| Crystal | Functional | Remark | Activation barrier from the adsorbed reactant [eV] |
|---|---|---|---|
| elementary step *Al(N(CH3)2)2 → *Al(N(CH3)2) + *N(CH3)2 over the Al–Ni-terminated NiAl (110) facet | rev-vdW-DF2 | this method missed its lab check | 1.09 |